Calculated properties

[HSE06 on r²SCAN geometries] amorphous InGaZnO4, In atom (bonded to 5 O; 3.89 Å from the defect) at an O vacancy (charge +2; the missing O was bonded to 2 In and 1 Zn; nearest metals In at 1.9 Å, In at 2.3 Å, Zn at 2.4 Å, Ga at 3.4 Å and Ga at 3.5 Å) (remark: such values missed their lab check, which had only other elements; a learned potential made the glass; includes a lasting rearrangement of the glass): quadrupole coupling C_Q of ¹¹⁵In = 129 MHz
[HSE06 on r²SCAN geometries] amorphous oxide with a metal composition of In:Ga:Zn = 2:1:1, In atom (bonded to 6 O; 3.14 Å from the defect) at interstitial H (charge -1; as H on metal; nearest metals Ga at 1.9 Å, In at 2.0 Å, Zn at 2.5 Å, In at 3.0 Å and In at 3.1 Å) (remark: such values missed their lab check, which had only other elements; a learned potential made the glass; usually not the lowest form at this charge): quadrupole coupling C_Q of ¹¹⁵In = -108 MHz
[r²SCAN with semicore states] amorphous oxide with a metal composition of In:Ga:Zn = 4:2:3, In atom (bonded to 6 O at 2.10 to 2.43 Å), quenched sample no. 2, free of defects (remark: such values missed their lab check, which had only other elements; a learned potential made the glass; the sign means little, as η is near 1): quadrupole coupling C_Q of ¹¹⁵In = 270 MHz
[r2SCAN] amorphous oxide with a metal composition of In:Ga:Zn = 3:1:2, In atom (bonded to 6 O; 3.69 Å from the defect) at interstitial H (charge -1; as H on metal; nearest metals In at 1.8 Å, Zn at 1.8 Å, In at 2.8 Å, Zn at 2.8 Å and Zn at 3.0 Å) (remark: such values missed their lab check, which had only other elements; a learned potential made the glass; usually not the lowest form at this charge; includes a lasting rearrangement of the glass): quadrupole coupling C_Q of ¹¹⁵In = -65 MHz, field-gradient asymmetry η = 0.85